Simulation summary

## CaP₄O₁₁ (space group P2₁/c)
HSE06 results
calculated band gap: 7.42 eV

## Ag₃NbSe₄ (space group P4̄3m)
r2SCAN+rVV10 results
electron DOS mass m_de: 2.8 m_e
conduction band effective density of states N_c at room temperature: 1.1e+20 per cm³
spacing of the two lowest CBs: 0.29 eV
hole effective mass: 0.74 m_e
hole density-of-states effective mass: 1.9 m_e
valence band effective density of states N_v at room temperature: 6.5e+19 per cm³

## CaMgB₂O₅ (space group P2₁/c)
r2SCAN results
elastic constant C44: 39.4 GPa
elastic constant C55: 86.2 GPa
elastic constant C66: 55.1 GPa
elastic constant C15: 21.7 GPa
elastic constant C25: 6.6 GPa
elastic constant C35: 24.3 GPa

## DyFe₅P₃ (space group Pnma)
r2SCAN results
average Dy Bader charge: 1.58 e
average Fe Bader charge: 0.42 e
average P Bader charge: -1.22 e